{"formula": "solid Ti2(hmds)2(C3H9NSi)2(NMe2)2 (C3H9NSi has SMILES C[Si](C)(C)[N-2])", "case": "molecular crystal, space group C2/c, 2 formula units per primitive cell", "xc": "rev-vdW-DF2", "mean Ti-N bond length [Å]": 1.937, "mean bridged Ti-Ti distance [Å]": 2.824, "shortest intermolecular H-H contact [Å]": 2.22, "shortest intermolecular C-H contact [Å]": 2.90, "shortest intermolecular C-C contact [Å]": 3.72}